Simulation summary

SnGeSi2O8 (Pmmm), uniaxial strain ε = +1.6% along [010] / GGA-PBEsol / distance from oxygen to the furthest atom in its first coordination sphere 2.224 Å / average strain perpendicular to the loading direction -0.125 %
D022 niobium trialuminide (I4/mmm) / PET-MAD-S 1.6 (machine-learned potential) / second-order elastic constant C44 99.75 GPa / VRH Poisson's ratio 0.191 / polycrystalline longitudinal sound velocity 7.366 km s⁻¹ / transverse sound velocity v_t of the polycrystalline aggregate 4.551 km s⁻¹ / Debye characteristic temperature from elastic data 596.1 K
MnFePt6 (P4/mmm), +3% (001) biaxial strain / GGA-PBE / lattice strain Δd/d_0 of the (001) planes -3.496 %
Si3GeN4SeO (P1), -0.75% (100) biaxial strain / CHGNet 0.3.0+D3(BJ) (machine-learned potential) / E_strain 0.976 meV atom⁻¹ / average of the two in-plane principal stresses (tension taken as positive) -1.597 GPa
In4GaP2As3 (Imm2) / GGA-PBE / lattice constant a 4.249 Å / cell length b 4.250 Å / c-axis lattice parameter 30.07 Å / density 4.990 g/cc / nearest-neighbor distance averaged over all atoms 2.583 Å / shortest bond length from In to its first coordination sphere 2.588 Å
CaZrIr6Si4 (P6/mmm) / GGA-PBEsol / density of electronic states g(E) within roughly 0.4 eV on either side of the Fermi level 0.344 states/eV per atom
TlInV2O8 (P-1) / PBE+U / highest spin magnetic moment among all atomic sites 0.000 Bohr magnetons
Ti5MoN6 (C2/m), uniaxial strain ε = -3.6% along [001] / WC / density of electronic states g(E) within roughly 0.4 eV on either side of the Fermi level 0.436 states/eV per atom
GaAl2N3 (P3m1), +1% biaxial strain in the (0001) plane, other dimensions held / GGA-PBEsol / electron band mass 0.27 m_0
Ga5AlN4P2 (P3m1) / GGA-PBE / density of electronic states g(E) within roughly 0.4 eV on either side of the Fermi level 0.065 states/eV per atom
CdHg2Zn3Te6 (Cm) / LAK (remark: doubtful: it includes the strain energy of another functional's geometry) / E_form -0.4 eV per atom
rock-salt titanium(III) nitride / GGA-PBE / second-order elastic constant C44 164.5 GPa / VRH Poisson's ratio 0.226 / polycrystalline longitudinal sound velocity 9.931 km s⁻¹ / transverse sound velocity v_t of the polycrystalline aggregate 5.912 km s⁻¹ / Debye characteristic temperature from elastic data 916.4 K [observed: C44 = 163 GPa (cubic), Poisson's ratio = 0.25, longitudinal speed of sound = 9.4 km/s (Brillouin scattering), transverse speed of sound = 5.72 km/s (Brillouin scattering), Debye temperature = 650 K]
rock-salt caesium fluoride (Fm-3m), +2% (001) biaxial strain / GGA-PBE / computed minimum direct band gap 5.348 eV
Sn2SSe, sheet / LDA (remark: doubtful) / valence band maximum below the vacuum level 4.5 eV
CuPTe2 (P-4m2) / GGA-PBEsol / V/N 25 Å^3/atom
Al2NP (P3m1) / optB88-vdW / G_VRH 63.88 GPa / VRH Young's modulus 160.7 GPa / second-order elastic constant C11 191.5 GPa / second-order elastic constant C12 68.17 GPa / second-order elastic constant C13 55.66 GPa / second-order elastic constant C33 256.4 GPa